formula & system & theory & remark & ²H QCC (C_Q) [MHz] & EFG tensor asymmetry \\
\hline
amorphous phase of InGaZnO$_4$ (270 K/ps quench) & H atom (of a hydroxyl; nearest O at 0.968 and 2.73 Å; its O has Ga at 1.93 Å (which has 4 O), Zn at 2.00 Å (4 O), Ga at 2.29 Å (5 O)) at interstitial H (charge +1; as a hydroxyl; nearest metals Ga at 2.5 Å, Zn at 2.5 Å, Ga at 2.7 Å, Ga at 3.4 Å and In at 3.4 Å) & LAK on r2SCAN geometries & such values missed their lab check, which had only other elements; a learned potential made the glass & 0.297 & 0.03 \\